Computed values

With DFT (LDA), we obtain for TaTiSiGe [Pm, no. 6] an avg. NN distance at the Ta site (7 neighbors) of 2.638 Å.
Calculations on the tantalum vanadium boride Ta3VB4 [Pm, no. 6] with DFT-PBE yield an avg. NN distance at the Ta site (7 neighbors) of 2.408 Å.
With DFT-PBEsol, we obtain for TaTi3Si3Ge [Pm, no. 6] an avg. NN distance at the Ta site (7 neighbors) of 2.656 Å.
Calculations on ZrTa3Si4 [Pm] with DFT-PBEsol yield an avg. NN distance at the Ta site (7 neighbors) of 2.653 Å.